Calculated properties

Q: What does optPBE-vdW give for Ni8CuAu2 in C2/m, monoclinic (remark: doubtful: it includes the strain energy of another functional's geometry)?
A: The energy of mixing ΔE_mix (reference states: Ni8Cu3 and Ni8Au3, both in space group C2/m) is -5.383 meV per atom.